Simulation summary

Calculations on a neutral vacant germanium site (site 1 of 3) in Ge₃Sb₂SeTe₅ (Cm, no. 8) (pure-element reservoirs, 33-atom supercell) with MACE-MPA-0 (machine-learned potential) (remark: doubtful: it includes the strain energy of another functional's geometry) yield an E_f of 0.3 eV.
Calculations on a neutral arsenic antisite on the aluminum site (site 4 of 6) in Al₆As₅Sb (P3m1, no. 156) (pure-element reservoirs, 48-atom supercell) with MACE-MPA-0 (machine-learned potential) yield an E_f of 1.9 eV.
With r2SCAN+SOC, we obtain for a neutral Au-on-Ca antisite in CaLaAuSn (F-43m) (32-atom cell, from the pure elements) an E_f of 1.4 eV.
With HSE06, we obtain for a neutral Se interstitial in Y4AsSe3 (Cmmm) (32-atom cell, from the pure elements) (remark: doubtful: it includes the strain energy of another functional's geometry) an E_f of 1.3 eV.
Calculations on a neutral Zr vacancy in Zr4GaSi (I422) (24-atom cell, from the pure elements) with r²SCAN yield an E_f of 4.1 eV.
With MACE-MPA-0 (machine-learned potential), we obtain for a neutral N vacancy (site 6 of 6) in TaW3Mo2N6 (P3m1) (48-atom cell, from the pure elements) an E_f of 1.2 eV.
With r2SCAN+D3(BJ)-ATM, we obtain for a neutral vacant lutetium site in α-W₂LuKO₈ (pure-element reservoirs, 48-atom supercell) an E_f of 15.9 eV.
Calculations on a neutral vacant indium site (site 3 of 4) in ordered In₀.₅Ga₀.₃₇₅Al₀.₁₂₅As (Pm, no. 6) (pure-element reservoirs, 32-atom supercell) with LDA (remark: doubtful: it includes the strain energy of another functional's geometry) yield an E_f of 3.6 eV.
Calculations on a neutral Si vacancy (site 4 of 5) in Si5C7 (Pm) (24-atom cell, Si-rich) with WC (remark: doubtful: it includes the strain energy of another functional's geometry) yield an E_f of 2.9 eV.
Calculations on a neutral vacant platinum site (next to 8 Pt, 2 Sb and 2 Zn) in ZnPt₆Sb (P4/mmm, no. 123) (pure-element reservoirs, 32-atom supercell) with SOGGA (remark: doubtful: it includes the strain energy of another functional's geometry) yield an E_f of 1.4 eV.
Calculations on a neutral vacant copper site (next to 1 Au and 11 Cu) in Cu₄Au (Immm, no. 71) (35-atom supercell, Cu-rich conditions) with HSE06 (remark: doubtful: it includes the strain energy of another functional's geometry) yield an E_f of 1.0 eV.
Calculations on a neutral Hf-on-Sc antisite in ScHfCu (I4mm) (27-atom cell, from the pure elements) with r²SCAN yield an E_f of -0.2 eV.
With N12, we obtain for a neutral Pd-on-Ge antisite (4-fold site) in Ba2Pd4AuGe3 (P-4m2) (30-atom cell, from the pure elements) (remark: doubtful: it includes the strain energy of another functional's geometry) an E_f of 0.1 eV.
Calculations on a neutral vacant sulfur site (4-fold site) in InMnHfS₃ (Cmcm, no. 63) (pure-element reservoirs, 36-atom supercell) with HSE06 (remark: not the ground state; doubtful: it includes the strain energy of another functional's geometry) yield an E_f of 3.8 eV.
With HSE06, we obtain for a neutral vacant tellurium site (next to 3 Ba, 2 Ca and 1 Y) in YCaBa₂Te₄ (P2/m, no. 10) (pure-element reservoirs, 32-atom supercell) (remark: doubtful: it includes the strain energy of another functional's geometry) an E_f of 4.5 eV.
Calculations on neutral interstitial nitrogen in Y₅Si₃ (I4/mcm, no. 140) (32-atom supercell, Y-rich conditions) with HSE06 (remark: doubtful: it includes the strain energy of another functional's geometry) yield an E_f of -3.0 eV.